DFT results

* monoclinic S1 Sc2 Se5 Zr2 in Pm: r2SCAN meta-GGA isotropic aggregate VS 2.749 km s⁻¹, elastic-constant Debye temperature TD 313.3 K
* rhombohedral Al9 Ni4 Pt2 in R3: MACE-MPA-0 (machine-learned potential) isotropic aggregate VS 3.474 km s⁻¹, elastic-constant Debye temperature TD 469.7 K
* triclinic Pb8 S1 Se1 Te6 in P1̄: DFT-LDA isotropic aggregate VS 1.897 km s⁻¹, elastic-constant Debye temperature TD 200.9 K
* orthorhombic Hf1 S1 Zr1 in Imm2: PET-OMat-S (machine-learned potential) isotropic aggregate VS 2.618 km s⁻¹, elastic-constant Debye temperature TD 321.0 K
* triclinic B4 Co3 Rh5 Zn4 in P1: PET-OMat-S (machine-learned potential) isotropic aggregate VS 2.938 km s⁻¹, elastic-constant Debye temperature TD 433.7 K
* cubic Co8 In3 Mn4 Zn1 in Pm3̄m: GGA-PBEsol isotropic aggregate VS 2.874 km s⁻¹, elastic-constant Debye temperature TD 415.1 K
* HfZn3Al2Ga in C2/m: HSEsol isotropic aggregate VS 2.946 km s⁻¹, elastic-constant Debye temperature TD 372.9 K
* RuFe2Al3 in P4/mmm: GGA-PBEsol isotropic aggregate VS 4.026 km s⁻¹, elastic-constant Debye temperature TD 579.9 K
* triclinic Al2 Cu1 Te6 Zn2 in P1: PET-OMat-S (machine-learned potential) isotropic aggregate VS 1.659 km s⁻¹, elastic-constant Debye temperature TD 177.2 K
* tetragonal Fe2 Pb3 Rh8 Sn1 Zn2 in I4/mmm: MACE-MPA-0 (machine-learned potential) isotropic aggregate VS 1.758 km s⁻¹, elastic-constant Debye temperature TD 235.2 K
* monoclinic Cd4 S1 Se2 Te2 Zn1 in C2: Stillinger-Weber (force field) isotropic aggregate VS 2.216 km s⁻¹, elastic-constant Debye temperature TD 240.9 K
* orthorhombic Cr1 Pd2 Ru6 in Immm: MACE-MPA-0 (machine-learned potential) isotropic aggregate VS 3.538 km s⁻¹, elastic-constant Debye temperature TD 484.6 K
* InAl3P2Sb2 in Cm: r2SCAN meta-GGA isotropic aggregate VS 3.013 km s⁻¹, elastic-constant Debye temperature TD 336.5 K
* monoclinic Ba3 In8 Pt4 Sr1 in Cm: SevenNet-l3i5 (machine-learned potential) isotropic aggregate VS 1.222 km s⁻¹, elastic-constant Debye temperature TD 135.6 K
* Zr3TiCd2Au2 in P21/m: PET-OMat-S (machine-learned potential) isotropic aggregate VS 1.996 km s⁻¹, elastic-constant Debye temperature TD 243.6 K
* orthorhombic Cu2 Ni2 Pd1 Sc1 in Imm2: PET-OMat-S (machine-learned potential) isotropic aggregate VS 2.805 km s⁻¹, elastic-constant Debye temperature TD 394.0 K
* orthorhombic Ir3 Rh1 Sn2 in Pmn2₁: PET-MAD-S 1.6 (machine-learned potential) isotropic aggregate VS 2.207 km s⁻¹, elastic-constant Debye temperature TD 293.5 K
* orthorhombic Au5 Cu3 In1 in Imm2: PET-MAD-S 1.6 (machine-learned potential) isotropic aggregate VS 1.171 km s⁻¹, elastic-constant Debye temperature TD 156.5 K
* monoclinic Pd3 Se1 Te3 in Cm: r2SCAN meta-GGA isotropic aggregate VS 1.729 km s⁻¹, elastic-constant Debye temperature TD 204.5 K
* monoclinic Co16 Fe1 Mo1 in C2/m: PET-OMat-S (machine-learned potential) isotropic aggregate VS 3.153 km s⁻¹, elastic-constant Debye temperature TD 469.0 K
* monoclinic Hg6 S1 Se4 Te1 in Cm: GGA-PBEsol isotropic aggregate VS 1.318 km s⁻¹, elastic-constant Debye temperature TD 143.6 K
* monoclinic Cu2 Ga4 P2 S1 Se3 in C2: PET-OMAD-S (machine-learned potential) isotropic aggregate VS 2.606 km s⁻¹, elastic-constant Debye temperature TD 317.1 K
* Fe3Pt2Pd in P4/mmm: GGA-PBEsol isotropic aggregate VS 2.763 km s⁻¹, elastic-constant Debye temperature TD 387.1 K
* In6AlGaPtO8 in F-43m: GGA-PBEsol isotropic aggregate VS 2.761 km s⁻¹, elastic-constant Debye temperature TD 376.4 K
* orthorhombic Nb4 V1 W3 in Cmmm: r2SCAN meta-GGA isotropic aggregate VS 1.821 km s⁻¹, elastic-constant Debye temperature TD 241.7 K
* rhombohedral Co1 Fe6 Mn2 in R3̄: PET-OMat-S (machine-learned potential) isotropic aggregate VS 3.183 km s⁻¹, elastic-constant Debye temperature TD 470.8 K
* monoclinic Cu5 Ni5 Pt1 W1 in Cm: SevenNet-l3i5 (machine-learned potential) isotropic aggregate VS 2.258 km s⁻¹, elastic-constant Debye temperature TD 329.6 K
* monoclinic Al3 Ge2 Ni1 Ru4 in C2/m: PET-OMat-S (machine-learned potential) isotropic aggregate VS 3.321 km s⁻¹, elastic-constant Debye temperature TD 464.7 K
* orthorhombic Ni1 Pt1 Zr2 in Pmc2₁: GGA-PBEsol isotropic aggregate VS 2.005 km s⁻¹, elastic-constant Debye temperature TD 259.4 K
* monoclinic Co3 Cu1 Pt2 Ti2 in Pm: PET-OMat-S (machine-learned potential) isotropic aggregate VS 2.602 km s⁻¹, elastic-constant Debye temperature TD 366.5 K
* monoclinic Cs2 Rb2 S1 Se4 Te1 in Cm: MACE-MPA-0 (machine-learned potential) isotropic aggregate VS 1.082 km s⁻¹, elastic-constant Debye temperature TD 105.8 K
* orthorhombic Cu4 Pd8 Sc3 Y1 in Immm: SevenNet-l3i5 (machine-learned potential) isotropic aggregate VS 2.035 km s⁻¹, elastic-constant Debye temperature TD 270.6 K